First-principles data

DFT-PBEsol run on Fe1 In2 O6 Ru1 (No. 146) finished: theoretical density = 7.074 g cm⁻³, average nearest-neighbor distance ⟨dNN⟩ = 2.017 Å, lattice parameter a = 5.347 Å, lattice parameter c = 13.72 Å, average nearest-neighbor distance at the 6-coordinate In site = 2.205 Å
DFT-PBE run on PdF2-type magnesium fluoride finished: theoretical density = 3.309 g cm⁻³, average nearest-neighbor distance ⟨dNN⟩ = 2.042 Å, lattice parameter a = 5.001 Å, min. NN distance for Mg = 2.042 Å [experiment: MgF2 (sellaite, P42/mnm): density = 3.17 g/cm³]
PBE+D3(BJ) run on W3VS2Se6 (Pm) finished: theoretical density = 8.277 g cm⁻³, average nearest-neighbor distance ⟨dNN⟩ = 2.448 Å, lattice parameter a = 5.632 Å, unit cell dimension b = 3.251 Å, lattice parameter c = 12.50 Å, conventional unit-cell parameter β = 90.02 °
DFT-PBE run on Cd4 Mn1 S5 (No. 156) finished: theoretical density = 4.361 g cm⁻³, average nearest-neighbor distance ⟨dNN⟩ = 2.523 Å, lattice parameter a = 4.161 Å, lattice parameter c = 33.77 Å, average nearest-neighbor distance at the 4-coordinate Cd site = 2.563 Å